1. ScVF6 in Fm-3m: a test of r2SCAN+U's magnetic order (no splitting calculated) (remark: not an altermagnet) HSE06-calculated average altermagnetic (AM) splitting of opposite-spin bands 0.000 eV
2. CsAgCuF<sub>5</sub> in C2/c: HSE06 HSE06-calculated average altermagnetic (AM) splitting of opposite-spin bands 0.079 eV
3. Ba<sub>2</sub>MnTaO<sub>6</sub> in P4<sub>2</sub>/mmc: a test of r2SCAN's magnetic order (no splitting calculated) (remark: not an altermagnet) HSE06-calculated average altermagnetic (AM) splitting of opposite-spin bands 0.000 eV
4. LiCu<sub>3</sub>O<sub>4</sub> in C2/m: a study of an altermagnet's splitting in HSE06 (with r2SCAN+U's k-mesh correction) (remark: from a coarse k-mesh) HSE06-calculated average altermagnetic (AM) splitting of opposite-spin bands 0.083 eV
5. YMoO3 in R3c: HSE06 HSE06-calculated average altermagnetic (AM) splitting of opposite-spin bands 0.024 eV
6. Rb<sub>2</sub>PtCr<sub>2</sub>Se<sub>4</sub> in Fmmm: a test of r2SCAN+rVV10's magnetic order (no splitting calculated) (remark: not an altermagnet) HSE06-calculated average altermagnetic (AM) splitting of opposite-spin bands 0.000 eV
7. SrCoN in I4/mmm: a test of r2SCAN's magnetic order (no splitting calculated) (remark: not an altermagnet) HSE06-calculated average altermagnetic (AM) splitting of opposite-spin bands 0.000 eV
8. CuFeTeO<sub>5</sub>F in Pna2<sub>1</sub>: HSE06 HSE06-calculated average altermagnetic (AM) splitting of opposite-spin bands 0.019 eV
9. Ba<sub>2</sub>Sr<sub>2</sub>MnFeWSbO<sub>12</sub> in P4<sub>2</sub>: HSE06 HSE06-calculated average altermagnetic (AM) splitting of opposite-spin bands 0.200 eV
10. TiRuO<sub>4</sub> in P2<sub>1</sub>/c: a test of r2SCAN+U's magnetic order (no splitting calculated) (remark: not an altermagnet) HSE06-calculated average altermagnetic (AM) splitting of opposite-spin bands 0.000 eV
11. Cr(OH)Cl<sub>2</sub>·H<sub>2</sub>O in I4<sub>1</sub>: a test of r2SCAN+U's magnetic order (no splitting calculated) (remark: not an altermagnet) HSE06-calculated average altermagnetic (AM) splitting of opposite-spin bands 0.000 eV
12. LTO La<sub>2</sub>NiO<sub>4</sub>: HSE06 HSE06-calculated average altermagnetic (AM) splitting of opposite-spin bands 0.014 eV
13. NaVWI<sub>6</sub> in P4<sub>2</sub>/m: a test of r2SCAN+U+rVV10's magnetic order (no splitting calculated) (remark: not an altermagnet, but too close in energy to one to be ranked) HSE06-calculated average altermagnetic (AM) splitting of opposite-spin bands 0.000 eV
14. CaMoO<sub>3</sub> in Pnma: HSE06 HSE06-calculated average altermagnetic (AM) splitting of opposite-spin bands 0.011 eV
15. Ba<sub>4</sub>MnFeNbSbO<sub>12</sub> in P4<sub>2</sub>mc: HSE06 HSE06-calculated average altermagnetic (AM) splitting of opposite-spin bands 0.043 eV
16. Cu<sub>2</sub>O(NO<sub>3</sub>)F in Fdd2: HSE06 HSE06-calculated average altermagnetic (AM) splitting of opposite-spin bands 0.089 eV
17. CrTiO<sub>3</sub> in R3c: a test of r2SCAN+U's magnetic order (no splitting calculated) (remark: not an altermagnet) HSE06-calculated average altermagnetic (AM) splitting of opposite-spin bands 0.000 eV
18. BeMn<sub>2</sub>TeF<sub>4</sub> in P-4: HSE06 HSE06-calculated average altermagnetic (AM) splitting of opposite-spin bands 0.427 eV
19. BiNi2MoO4NF2 in Cm: HSE06 HSE06-calculated average altermagnetic (AM) splitting of opposite-spin bands 0.045 eV
20. ScMoO<sub>3</sub> in R3c: HSE06 HSE06-calculated average altermagnetic (AM) splitting of opposite-spin bands 0.031 eV
21. Cs2Ni3F8 in C2/m: a test of r2SCAN+U's magnetic order (no splitting calculated) (remark: not an altermagnet) HSE06-calculated average altermagnetic (AM) splitting of opposite-spin bands 0.000 eV
22. Ba(VO)2(AsO4)2 in Cc: HSE06 (remark: from a coarse k-mesh) HSE06-calculated average altermagnetic (AM) splitting of opposite-spin bands 0.001 eV
23. Cu<sub>3</sub>Be<sub>2</sub>O<sub>5</sub> in Pmmm: a test of r2SCAN+U's magnetic order (no splitting calculated) (remark: not an altermagnet) HSE06-calculated average altermagnetic (AM) splitting of opposite-spin bands 0.000 eV
24. BiFeMoSbO<sub>7</sub> in Cc: HSE06 HSE06-calculated average altermagnetic (AM) splitting of opposite-spin bands 0.201 eV